DFT results

PBEsol predicts that tetragonal Sr$_4$PbSe$_5$ (space group No. 87) (remark: doubtful: two programs disagree under PBEsol) has a conduction-band effective mass of 0.24 m_0. PBEsol predicts that tetragonal RbKCdS$_2$ (space group No. 119) has a hole effective mass (harmonic mean over directions) of 1.478 m_0. PBEsol gives tetragonal NaRbSe (space group No. 129) a frequency of the lowest Γ-point optical mode (negative values denote imaginary frequencies) of -79.96 cm-1, an orientationally averaged electronic relative permittivity ε$_r$,∞ of 4.263 and a static refractive index n(0) averaged over directions of 2.065. LDA predicts that OsO2 (space group P42/mnm) (+3.6% shear strain between [110] and [001]) has a mean density of states in a window of roughly ±0.2 eV centred on E$_F$ of 0.531 states/eV per atom. PBEsol gives tetragonal SrPb$_2$Bi (space group No. 123) ((110) biaxial strain, ε = +1.6%) a perpendicular strain ε$_⊥$ along the (110) normal of -0.934 %. r²SCAN gives monoclinic W$_2$Ta$_2$C$_3$ (space group No. 12) a formation enthalpy of -0.38 eV per atom. HSEsol gives cubic Ba$_6$HfO$_8$ (space group No. 225) (at a pressure of 2 GPa) a computed bandgap energy of 3.81 eV. PBEsol predicts that triclinic AgBi$_3$S$_6$ (space group No. 2) ([010] axis strained uniaxially by +1.6%) (remark: without LO-TO splitting) has a maximum zone-center phonon frequency (no LO-TO splitting) of 323 cm-1.